DFT results

formula	system	method	remark	result
Pt2Ge on H-terminated diamond(001)	-	r2SCAN with HSE06 band edges	this method failed its lab check	n-SBH 4.92 eV; p-SBH 0.38 eV
HfN(100) (Fm3̄m)/HgCdTe₂(001) (P4̄m2) [zincblende (100)] interface	-	r2SCAN+rVV10 with HSE06 band edges	this method failed a lab check: a barrier's change between two metals on one substrate	n-SBH -0.30 eV; p-SBH 0.73 eV
InP(100) (F4̄3m)/CdSnP₂(100) (I4̄2d) stack, fit 2	-	HSE06	not checked against measurements	ΔE_v (film relative to the substrate) -0.05 eV; ΔE_c (film relative to the substrate) 0.13 eV
Ca₃PN(110) (Pm3̄m)/LaYO₃(100) (Pnma) stack	-	r2SCAN+rVV10 with HSE06 band edges	-	ΔE_v (film relative to the substrate) 3.32 eV; ΔE_c (film relative to the substrate) -1.41 eV
BaSe(100) (Fm3̄m)/AgSbF₆(100) (Ia3̄) stack	-	r2SCAN+rVV10 with HSE06 band edges	-	ΔE_v (film relative to the substrate) 2.58 eV; ΔE_c (film relative to the substrate) 1.91 eV
Rh(111) (Fm3̄m) covered by SiO₂(101̄0) (P3₂21)	-	r2SCAN+rVV10	an idealized interface; this method failed its lab check	reciprocal of the frozen-ion interface capacitance per unit area -3.3 m²/F; added EOT (electronic response only) -1.2 Å
PbS(100) (Fm3̄m) covered by K₂PtS₂(011) (Immm)	-	r2SCAN+rVV10	-	ideal work of separation 0.41 J m⁻²; shortest distance across the interface 3.10 Å; interfacial dipole shift -1.09 eV
Ge(110) (Fd3̄m) covered by InSb(110) (F4̄3m)	-	r2SCAN+rVV10	-	ideal work of separation 1.16 J m⁻²; shortest distance across the interface 2.59 Å; interfacial dipole shift -0.44 eV
film of Ni₃Ge on c-BN(110)	-	r2SCAN with HSE06 band edges	this method failed its lab check	n-SBH 3.08 eV; p-SBH 2.70 eV
CuPd(110) on an In₂O₃(112̄0) (corundum type) substrate	-	r2SCAN+rVV10	this method failed a lab check: a work of adhesion's change between two substrates	ideal work of separation 1.58 J m⁻²; work of adhesion (lesser of the work of separation and twice the metal surface energy) 1.58 J m⁻²; equilibrium wetting angle θ_eq 101 degrees
crystalline HfMoN₂ on top of a-ZrO₂, interfacial oxygen 4.5 nm⁻²	-	r2SCAN	a learned potential made the glass	Φ_m,vac (separated metal slab) 5.838 eV
largely disordered HfIr on top of a-Al₂O₃, interfacial oxygen 2 nm⁻²	-	r2SCAN with HSE06 band edges	a learned potential made the glass; doubtful	p-SBH 4.413 eV
(010)-oriented ScSi contact on (001)-oriented silicon, with aluminum substituted for silicon at the interface	0.42·10¹⁴ at./cm²	r2SCAN	a nearly equal site gives another shift; the reference site may not be converged; an idealized interface; this method failed its lab check	segregation energy from bulk Si -0.68 eV; interface segregation energy with respect to a bulk-like site in ScSi -0.95 eV
I41/amd Mo2N(101) on P-3m1 MgBr2(0001)	-	r2SCAN+rVV10	-	shortest distance across the interface 2.97 Å; interfacial dipole shift 0.46 eV
I4122 CdAs2(100) on P4/nmm AgLaOS(001)	-	r2SCAN+rVV10 with HSE06 band edges	-	ΔE_v (film relative to the substrate) 0.00 eV; ΔE_c (film relative to the substrate) -1.49 eV
film of NbS on α-Ga₂O₃(0001)	-	r2SCAN	-	interfacial energy 0.41 J m⁻²